Calculated properties

- N$_2$H$_4$* dissociation to NH$_2$NH* + H* on NH/Mo(321) with 12.6 NH species/nm², 1.11 nm² cell: harmonic transition-state theory on RPBE//rev-vdW-DF2 log10 of the forward rate constant in s⁻¹ (200 °C) 7.1, log10 of the forward rate constant in s⁻¹ (300 °C) 8.1, log10 of the forward rate constant in s⁻¹ (400 °C) 8.8, log10 of the backward rate constant in s⁻¹ (300 °C, per site at unit coverages) -2.3
- C on Si's site with added F near the interface of nitrided SiO2 on the polar faces of 4H-SiC, 3.2 Å into the 4H-SiC from interface 1, the Si face, (0001), of 4H-SiC against nitrided SiO2: HISS (remark: one site in one model; shallow levels aren't counted; the passivant doesn't stay bonded at the defect) stable charge with the Fermi level at the VBM of 4H-SiC 1 e, stable charge with the Fermi level at the CBM of 4H-SiC -1 e
- Si(100)-(2×1), with one NH2 and one H on each dimer, and every NH2 on the same side of the row, C atom (bonded to 3 H and N; one of 8 alike) of intact adsorbed Zr(NMe2)4, coverage 0.85 per nm²: r2SCAN ΔSCF on r2SCAN+rVV10 geometries (remark: not checked against measurements) core-level C 1s binding-energy shift (relative to C bonded to 3 H and N in gaseous Zr(NMe2)4, a mean over 8 such atoms) -1.18 eV, initial-state part of the C 1s shift (relative to C bonded to 3 H and N in gaseous Zr(NMe2)4, a mean over 8 such atoms) -0.21 eV, final-state (screening) part of the C 1s shift (relative to C bonded to 3 H and N in gaseous Zr(NMe2)4, a mean over 8 such atoms) -0.97 eV
- isolated Al adatom on Cu(110) under 1.5% biaxial tensile strain: transition-state theory on PBEsol with r2SCAN+rVV10's prefactor (remark: not checked against measurements) rate per path of hopping in the easiest direction (25 °C) 1.2e+09 s⁻¹, rate per path of hopping in the easiest direction (100 °C) 6.1e+09 s⁻¹, rate per path of hopping in the easiest direction (250 °C) 3.7e+10 s⁻¹, rate per path of hopping in the easiest direction (400 °C) 1e+11 s⁻¹
- single niobium atom on the (100) face of iridium: r2SCAN+rVV10 (remark: this method missed its lab check on barriers) hopping diffusion barrier in the easiest direction 1.281 eV, barrier for exchange with a surface atom 1.305 eV
- amorphous oxide with a metal composition of In:Ga:Zn = 2:1:2, O atom (neighbours Zn at 1.97 Å (which has 4 O), In at 2.05 Å (4 O), In at 2.17 Å (6 O), Zn at 2.44 Å (5 O); 2.22 Å from the defect) at an O vacancy (charge +2; the missing O was bonded to 2 In, 1 Ga and 1 Zn; nearest metals Zn at 2.0 Å, Ga at 2.5 Å, In at 2.6 Å, In at 2.7 Å and Ga at 2.8 Å): r2SCAN with half a core hole (remark: such values missed their lab check; a learned potential made the glass) shift of the onset of the O K-edge absorption (relative to the same atom without the defect) -0.32 eV, shift of the centroid of the O K-edge absorption (relative to the same atom without the defect) -0.47 eV
- Ru(0001) surface step H$_2$O(a) → OH(a) + H(a) (1.9 MeCp/nm² preadsorbed), 1.59 nm² cell: RPBE//rev-vdW-DF2 (remark: any barrier to entering the layer is left out) energy of the transition state relative to the gas-phase reactant 0.70 eV
- NH$_2$/NH-terminated β-Si$_3$N$_4$(0001) (6.0 and 6.0 nm⁻², respectively), reaction N-H* + Si(NCO)4 → N-Si(NCO)3* + HNCO (first ligand exchange), 1.50 nm² cell: r2SCAN+rVV10 zero-point correction to the activation barrier (from the adsorbed state) -0.03 eV, zero-point correction to the transition-state energy (relative to the separated reactants) 0.03 eV, zero-point correction to the adsorption energy before reaction 0.05 eV, zero-point correction to the reaction energy (from the separated reactants to the separated products) -0.06 eV
- amorphous Al$_2$O$_3$ with a surface OH density of 7.2 nm⁻², C atom (in a molecule with no bond to the surface; bonded to 2 H, C and Ru; one of 2 alike) of intact adsorbed tricarbonyl(2,3-dimethylbutadiene)ruthenium, coverage 0.90 per nm²: HSE06 ΔSCF on r2SCAN+rVV10 geometries (remark: its lab check passed, but had no case like this; one small patch, and a learned potential made the glass; the surface is metastable, as it has a lower form) core-level C 1s binding energy (from the vacuum level of the adsorbate-free surface, calibrated to one measured line) 289.39 eV
- amorphous oxide with a metal composition of In:Ga:Zn = 2:1:1, O atom (bonded to 2 In and 1 Ga; 3.89 Å from the defect) at an O vacancy with one H 2.6 Å away (charge -1; as H on metal; the missing O was bonded to 3 In; the metals nearest to the vacant site are In at 1.7 Å, In at 1.8 Å, In at 2.3 Å, In at 3.1 Å and Ga at 3.4 Å): HSE06 on r2SCAN geometries (remark: such values missed their lab check; a learned potential made the glass; it may ionize in a larger cell; metals trap two of the electrons, and in HSE06 such forms are almost never as stable as charge +1) quadrupole coupling C_Q of ¹⁷O 3.97 MHz
- H-terminated Ge(100)-(2×1) (one H per dimer atom), etch step (*Ge)Ge(OH)3 + HF(g) → *GeH + GeF(OH)3(g) (HF breaking the last Ge-Ge back bond; once the site has reacted with 2 H2O), 1.28 nm² cell: RPBE//r2SCAN+rVV10 (remark: r2SCAN+rVV10 missed its lab check on barriers) activation barrier (from the adsorbed state) 1.86 eV, transition-state energy (relative to the separated reactants) 1.59 eV
- polar orthorhombic (Pca21) HfO$_2$ with La on 6.25% of the cation sites and compensating vacancies on 1.56% of the O sites, (001) film at -2% biaxial strain, one quasi-random Hf30La2O63 cell, uniform polarization reversal through the tetragonal structure: DFT-LDA (remark: the same calculation in r2SCAN+rVV10 missed its lab check; the tetragonal structure is distorted; real films switch at far lower fields) intrinsic coercive field from the path's steepest slope (forward) 22.4 MV/cm, intrinsic coercive field from the path's steepest slope (backward) 11.8 MV/cm